Calculated properties

gaseous IrClBr2⁺, quartet, cation of: dibromochloroiridium by ωB97X-D3(BJ) (remark: a ground state's spin is unsure) => ZPE 0.084 eV
cubic ReO<sub>3</sub>, crystal structure from r2SCAN by GGA-PBEsol => average carrier speed at the Fermi level 8.99 ×10⁵ m/s